First-principles data

1. Mn substituting for Cu at the coincidence interface of Al-terminated θ-CuAl2(001) with Ti(0001), minimum-energy site, one solute / 1.08 nm², 3:15 surface supercell match, θ = 15°, Ti strains 0.1% and -3.6%: r2SCAN (remark: an idealized interface, with no sites tried inside the Ti; the partner has distorted; the host has moments that may be an artifact; the interface was relaxed in a higher electronic state) shortest Mn-Al distance from the solute 2.60 Å, shortest Mn-Cu distance from the solute 2.66 Å, shortest Mn-Ti distance from the solute 2.77 Å, Hirshfeld-partitioned magnetic moment of solute Mn 3.13 μB, Voronoi volume of the Mn solute 14.8 Å^3